r²SCAN+rVV10 gives ScSnSbS5 in P21/m a heat of formation of -0.97 eV per atom.